C1 Si1 [P3m1, trigonal] by GFN1-xTB (tight binding) → energy relative to zinc blende 16.78 meV atom⁻¹
2H-ZnSe by GGA-PBEsol → energy relative to zinc blende 4.56 meV atom⁻¹
Cd1 S1 [P6_3/mmc, hexagonal] by GGA-PBE → energy relative to zinc blende 181.1 meV atom⁻¹
BN [P-6m2] by PBE+rVV10L → energy relative to zinc blende -15.73 meV atom⁻¹
B1 P1 [P6_3/mmc, hexagonal] by r²SCAN (remark: doubtful: it includes the strain energy of another functional's geometry) → energy relative to zinc blende 1339 meV atom⁻¹
wurtzite CdSe [P63mc] by GGA-PBEsol → energy relative to zinc blende 1.20 meV atom⁻¹
wurtzite CdTe [P63mc] by PET-OMat-S (machine-learned potential) → energy relative to zinc blende 1.64 meV atom⁻¹
4H-ZnS, starting from the P63mc structure by Stillinger-Weber (force field) → energy relative to zinc blende 0.00 meV atom⁻¹
Hg1 S1 [P3_121, trigonal] by GGA-PBE (remark: doubtful: it includes the strain energy of another functional's geometry) → energy relative to zinc blende 173.2 meV atom⁻¹